[scalar-relativistic MP2] an isolated pair of neutral Ti and Rh atoms, lowest electronic state found, head-on collision, by centre-of-mass energy (remark: not checked against measurements; less sure, as one determinant describes the pair poorly; far from CCSD(T), as second order isn't enough): classical turning point at 1 eV = 1.455 angstrom, classical turning point at 3 eV = 1.430 angstrom, classical turning point at 10 eV = 1.346 angstrom
[transition-state theory on optB88-vdW//r2SCAN+rVV10] amorphous SiO2 with 4.1 OH per nm², reaction O-H* + HfCl4 → O-HfCl3* + HCl at a full inhibitor layer of 1,3-diisopropylimidazol-2-ylidene (bound by IiPr + H* → C9H17N2*; 0.7 per nm²), 1.45 nm² cell, gas at 10 Pa (remark: not checked against measurements; one patch of a glass that a learned potential made; the slab has a lower form; with estimated vibrations): Arrhenius activation energy at 250 °C, relative to the adsorbed state = 1.08 eV, log10 of the surface reaction rate constant relative to the adsorbed state, k in s⁻¹, T = 250 °C = 2.7, log10 of the backward rate constant (s⁻¹) at 250 °C = 4.3, Arrhenius activation energy of the gaseous product's desorption step, 250 °C = 0.33 eV, lg(k_des/s⁻¹) for gaseous product desorption, T = 250 °C = 12.4, log10 of the reactive sticking coefficient at 250 °C = 0.0
[B3LYP-D4/C-PCM] the transition state in the aqueous oxidation of the Si-Si bond of SiH3-SiH3 (a cluster model of silicon) by H2SO5, 3 further explicit waters, etchant at 1 mol/L, its parts already together, one-step oxidation; at this point: 2 Si-O bonds form, Si-Si breaks, O-O breaks and 2 H transfers: internuclear distance of the scissile Si–Si bond to the leaving group = 2.445 angstrom, abs(ν_imag) = 586 cm^-1, r(Si–O, forming) = 2.042 angstrom, ∠(forming bond, bond to LG) = 71 °
[B2GP-PLYP-D3(BJ)//ωB97X-D3(BJ)] electron-impact dissociative attachment of BHCl gas forming BH and Cl⁻ (remark: not checked against measurements): 0 K thermochemical limit for the reaction = 0.99 eV
[r2SCAN] InN (P63mc, hexagonal), Al solute atom at an In lattice site near the I2 SF on (0001), charge 0 (remark: not checked against measurements): segregation energy at the site closest to the fault plane (negative = bound) = 0.031 eV, segregation energy at the lowest-energy site near the fault (negative = bound) = 0.001 eV, Δγ per 1% of sites (dilute random solution estimate) = -0.5 mJ/m²
[rev-vdW-DF2//r2SCAN+rVV10] Mo (110), bare, reaction MoO2Cl2 → MoO2Cl* + Cl* at a full inhibitor layer of hexanethiol (bound by HexSH → C6H13* + S* + ½ H2; 2.6 per nm²), 1.54 nm² cell (remark: not checked against measurements; the inhibitors move aside, over an unknown barrier): energy of the adsorbed products relative to the separated reactants = -2.30 eV
[r2SCAN-D4/SMD//B3LYP-D4] the aqueous cleavage of the Sn-O bond of Sn(OH)3-OGa(OH)2(H2O) (a cluster model of an oxide of In, Ga, Zn or Sn, such as IGZO or ITO) by oxalic acid, 3 further explicit waters, etchant at 1 mol/L, a path on which the metal first binds the new group (remark: this method missed its lab check; the change with temperature is unreliable; the metal has fewer neighbors than in many solids, so may react far more easily than its film; the metal may hold too few waters; ωB97M-V's barriers on metals are below measured ones; forms with a further bridge, which can be much lower, were left out): base-10 logarithm of the per-bond Eyring rate in s⁻¹ at 80 °C and an etchant concentration of 1 mol L⁻¹ = 5.0
[B2GP-PLYP-D3(BJ)//ωB97X-D3(BJ)] electron-impact dissociative attachment of SbOBr2 gas forming SbOBr and Br⁻ (remark: not checked against measurements): 0 K thermochemical limit for the reaction = -2.26 eV
[HSE06] ordered Hf0.5Zr0.5O2 (Pc, monoclinic), Fe_{Hf}, polar orthorhombic phase, Hf and Zr in alternate (001) planes, charge 0, spin 3, about C1 symmetry, nucleus: Fe with 6 O at 2.03 to 2.09 Å, part of the defect and with the most spin (remark: transition-metal guests' couplings missed their lab check; a lower, rearranged state exists; the orbital term is left out, and may be large): ⁵⁷Fe hyperfine principal value of smallest magnitude = -18.1 MHz, principal component of the ⁵⁷Fe hyperfine tensor (second largest in magnitude) = -18.3 MHz, largest-magnitude principal value of the ⁵⁷Fe hyperfine tensor = -18.3 MHz, core-electron contribution to the iron-57 contact hyperfine constant = -25.0 MHz
[HSE06 ΔSCF on r2SCAN geometries] diamond (C), O_{C}–N_{C} center, charge +1, atom: N with 3 C at 1.46 Å, part of the defect (remark: such values missed their lab check): N 1s core-level binding energy shift relative to substitutional N on the C site in charge state +1 = -3.48 eV
[PBEsol] NiAl3 (Pnma, orthorhombic) (remark: not checked against measurements): resistivity–mean free path product for transport along a, constant-λ approximation = 18.1 ×10⁻¹⁶ Ω m², b-axis ρ₀λ figure of merit in the constant-mean-free-path approximation = 12.1 ×10⁻¹⁶ Ω m², resistivity–mean free path product for transport along c, constant-λ approximation = 15.6 ×10⁻¹⁶ Ω m², (ρ₀λ)_avg, average over transport directions, constant mean free path = 14.8 ×10⁻¹⁶ Ω m²
[TASK on r2SCAN+rVV10 geometries] MFM capacitor at V = 0 (film: Pca21 Hf0.5Zr0.5O2 (001), both electrodes: W (110)), 8 cation planes thick, ordered alloy, bcc W strained to fit the film, abrupt single-domain model, polarization counted from cubic fluorite, with 1/6 O added for each outermost cation at its top interface, at the top electrode (remark: the same calculation in r2SCAN+rVV10 missed its lab check; includes any change in the interface's bonding): ferroelectric modulation of the electron barrier height (polarisation away from minus towards the electrode) = -0.28 eV
[r2SCAN+rVV10] alpha-SnO, Cr_{i} (remark: this charge state isn't settled): net atomic charge of Cr from Bader analysis, defect charge state 0 = 1.36 e
[r2SCAN] polar Pca2₁ phase of HfO2 with 6.25 cat.% Co and compensating vacancies on 3.12% of O sites, stress-free, one quasi-random Hf30Co2O62 cell, uniform polarization reversal with the polar and spacer layers swapping roles (remark: the same calculation in r2SCAN+rVV10 missed its lab check; real films switch at far lower fields): ideal coercive field from the steepest point of the switching energy profile, forward = 13.6 MV/cm, intrinsic coercive field from the maximum slope of the switching path, backward = 9.2 MV/cm
[r2SCAN+rVV10] HfBr4 on an otherwise clean Cu(111) surface, coverage 1.14 per nm², intact: shortest bond length between an Hf atom of the adsorbate and an Cu atom of the surface = 2.42 angstrom, shortest bond length between an Br atom of the adsorbate and an Cu atom of the surface = 2.61 angstrom, largest Δr(Br–Hf) upon adsorption = 0.182 angstrom
[r2SCAN-D4//PBE0-D3(BJ)] gas-phase reaction [Mg(NH2)2]2 → 2 Mg(NH2)2 (remark: not checked against measurements): heat of dissociation at 298 K = 260.8 kJ mol⁻¹
[PBE0-D3(BJ)//ωB97X-D3(BJ)] the gas-phase dissociative electron attachment e⁻ + SiH2F2 → SiHF2 + H⁻ (remark: not checked against measurements): 0 K thermochemical limit for the reaction = 3.28 eV
[r2SCAN] diamond cubic Si (Fd-3m, cubic), Sc_{Si}, net spin 1 μB at charge 0 and 0 μB at charge -1: generalized coordinate change ΔQ, charge states 0/-1 = 3.39 amu^½ Å, largest shift in atomic position between the relaxed 0 and -1 charge states = 0.40 angstrom
[CCSD(T)//ωB97X-D3(BJ)] gas-phase dissociative ionization e⁻ + 4-NCC6H4NH2 → C7H5N2 (SMILES N#Cc1ccc([NH])cc1) + H⁺ + 2 e⁻, parent molecule: 4-aminobenzonitrile: 0 K thermochemical limit for the reaction = 17.57 eV
[r2SCAN+rVV10] OH-terminated amorphous TiO2 (4.1 OH nm⁻²), reaction O-H* + Ru(tmm)(CO)3 → O-Ru(CO)3(tmm·H)* (Ru(tmm)(CO)3 = tricarbonyl(trimethylenemethane)ruthenium) at a full inhibitor layer of aniline (bound by aniline + OH* → C6H6N* + H2O; 2.7 per nm²), 1.46 nm² cell (remark: an unconfirmed saddle; one patch of a glass that a learned potential made): H–C distance between the reacting atoms in the transition state = 1.60 angstrom, Ru–O distance between the reacting atoms in the transition state = 2.19 angstrom, O–H distance between the reacting atoms in the transition state = 1.11 angstrom, Ru–C distance between the reacting atoms in the transition state = 3.58 angstrom
[r2SCAN+rVV10//rev-vdW-DF2] the reaction C2* → 2 C* on Si-terminated hexagonal MoSi2(10-11) (remark: not checked against measurements): reaction energy with each species adsorbed separately = -0.78 eV
[DD-PBE0 on HSE06 geometries] ZnGaInO4 (P2/m, monoclinic), F_{i}–F_{O} center, Ga and Zn ordered in rows, charge +2, spin 1, on the O site with 2 Ga and 2 Zn at a mean 1.99 Å, about C1 symmetry, nucleus: F with 1 Ga at 1.89 Å and 2 Zn at 2.00 to 2.03 Å, part of the defect, 4.51 Å from the atom with the most spin (remark: the defect's images may have set the spin's place): ¹⁹F isotropic hfc constant = 13.3 MHz, axial component b of the fluorine-19 hyperfine interaction (A∥ = a_iso + 2b) = 17.2 MHz, site spin magnetisation (Voronoi-cell integration) = 0.018 electrons
[transition-state theory on CCSD(T)//PBE0-D3(BJ) with Lindemann falloff] gas-phase reaction Si(CH3)3(N(C(CH3)(NCH3))(CH3)) → CH3NC(CH3)NCH2 + SiH(CH3)3 (remark: the same calculation in ωB97M-V missed its lab check on main-group rates): log10 k (s⁻¹) at 300 °C in 100 Pa N2 = -15.6
[PBE0-D3(BJ)/SMD//B3LYP-D4] the aqueous cleavage of the Si-O bond of Si(OSiH3)F2-OSiH3 (a cluster model of SiO2) by acid hydrolysis with H3O⁺, 3 further explicit waters, etchant at 1 mol/L, associative path (remark: this method missed its lab check; probably too high, as the hydronium must stay beside the bond): G(TS3, H transfer) − G(isolated reactants) at 25 °C = 77.8 kJ mol⁻¹, free energy of the adduct INT4 relative to the isolated reactants at 25 °C = 75.5 kJ mol⁻¹, free energy of intermediate 5 (adduct) at 25 °C with respect to the separated reactants = 72.9 kJ mol⁻¹, ΔG‡ of TS4 (Si–O bond scission) measured from the separated reactants at 25 °C = 80.3 kJ mol⁻¹, Gibbs energy ΔG of the post-reactive complex relative to the reactants at infinite separation (25 °C) = 51.6 kJ mol⁻¹
[PBEsol ΔSCF on r2SCAN+rVV10 geometries] bare (111)-oriented iridium surface, Si atom (in SiH; bonded to H, and to 3 Ir of the surface) of the adsorbed product of the step SiH2Cl* → SiH2* + Cl* (earlier: SiH2Cl2 dissociates at its bond to Cl), coverage 0.98 per nm² (remark: not checked against measurements; one H had left the Si atom beforehand, which the equation doesn't show; the product may have lower forms): chemical shift of the silicon 2p3/2 binding energy relative to Si with 2 H and 2 Cl neighbours in SiH2Cl2 vapour, with the surface's pre-adsorption work function added = -3.46 eV
[TASK] near-interface N vacancy in Al2O3/GaN(0001), 1.5 Å into the GaN from interface 1, the Ga face, (0001), of GaN against Al2O3 (remark: one site in one model; a metastable level in HSE06; the same calculation in HSE06 missed its lab check): energy of the 0/-1 transition level relative to the valence-band edge of GaN = 2.29 eV
[HSE06 + Boltzmann transport with a constant mean free path] CsTe2O6 (Fd-3m), r2SCAN structure (remark: the same calculation in r2SCAN missed its lab check; its Fermi surface is small, so slight doping could change this greatly; the mean Hall coefficient's sign depends on the scattering that is assumed): ordinary RH (295 K, B → 0) = 52.8 ×10⁻¹⁰ m³/C
[PBE0-D3(BJ)//ωB97X-D3(BJ)] gas-phase dissociative ionization e⁻ + ZnCl2(NCMe) → ZnCl(NCMe) + Cl⁺ + 2 e⁻, NCMe: acetonitrile (remark: not checked against measurements): 0 K thermochemical limit for the reaction = 17.49 eV
[r2SCAN with HSE06 band edges] 4H-SiC, Sn_{Si}, on the 2b site with 4 C neighbours at a mean 1.89 Å, with the pure elements as reservoirs (remark: not checked against measurements): E_form (EF at midgap) = 3.03 eV, thermodynamically stable charge state at EF = E_VBM + Eg/2 = 0.00 e
[RPBE on r2SCAN+rVV10 geometries] one Nb atom on free-standing monolayer 1H-MoS2 with two neighbouring empty S columns (remark: not checked against measurements; leaving the opening costs more; a lower state that displaces an atom of the sheet isn't counted): through-sheet diffusion barrier from the deepest site = 2.36 eV
[PBEsol on r2SCAN geometries] WC (P-6m2, hexagonal), Ru_{W} (remark: not checked against measurements): solution energy of Ru relative to bulk Ru and bulk W = 1.18 eV
[PBEsol] polar Pca2₁ phase of HfO2 with 3.12 cat.% Ba and compensating vacancies on 1.56% of O sites, (111) film at +3% biaxial strain, one quasi-random Hf31BaO63 cell, uniform polarization reversal with the polar and spacer layers swapping roles (remark: not checked against measurements): switching barrier Eb = 47.2 meV per formula unit, total energy change on polarization reversal with the dopant configuration frozen = 11.6 meV per formula unit, ferroelectric polarization Ps along c, half of the total reversal 2P_s = 41.2 μC/cm²